formula  symmetry  system  theory  remark  result  lab value
Si2GeC  Cm, monoclinic  (0 1 0) slab, 8.6 Å slab  DFT-PBEsol  -  E_vac − E_F 4.62 eV  -
Sb2SSeTe  R3m, rhombohedral  -  PBE+D3(BJ)  -  K_0 39 GPa  -
K2Pb2Si2O7  P-3, trigonal  (10-10) slab, 14.9 Å slab  DFT-r2SCAN  -  electron affinity (EA) 1.43 eV  -
Na2AgBi3S6  P-1  neutral Bi vacancy (site 1 of 2), 24-atom cell  PBE+D3(BJ)  doubtful: the moment doesn't fit the electron count, so bands are partly filled on this k-mesh  total spin moment per cell 0.684 μB; highest spin magnetic moment among all atomic sites 0.158 μB  -
YVSi2  Pmc2_1, orthorhombic  (1 1 0) slab, 9.2 Å slab  DFT-PBEsol  -  mean density of states in a window of roughly ±0.2 eV centred on E_F 0.875 states/eV per atom  -
Sr2PdO3  Immm  (001) surface, 12.7 Å film  rev-vdW-DF2  -  ionization potential 3.11 eV  -
BaSr3S6  Imm2, orthorhombic  -  DFT-PBEsol  -  ΔE_f -1.66 eV atom⁻¹  -
VCo2NiSi2  P2_1/m, monoclinic  -  DFT-r2SCAN  -  mean density of states in a window of roughly ±0.4 eV centred on E_F 0.773 states/eV per atom  -
SiO2  -  (0001) surface slab, approx. thickness 9 Å, Se instead of the outermost O  DFT (LDA)  -  electron affinity (EA) 4.33 eV  -
WC-type NbN  P-6m2  (11-20) surface, 8.8 Å film  DFT-PBE  -  mean density of states in a window of roughly ±0.2 eV centred on E_F 0.543 states/eV per atom  -
tetragonal BiOBr  P4/nmm, tetragonal  2D sheet, 2-layer  HSE06@PBE  -  ionization potential 7.76 eV  BiOBr (P4/nmm): ionisation energy 5.94 eV (as-prepared powder, UPS)
TiVTe4  -  Bi_Te (next to 1 Ti and 2 V) in a sheet, 1 out of 24  DFT-PBEsol  -  mean density of states in a window of roughly ±0.4 eV centred on E_F 0.665 states/eV per atom; spin polarisation in the vicinity of the Fermi level 22.90 %; total spin moment per cell 7.794 μB; highest spin magnetic moment among all atomic sites 1.228 μB  -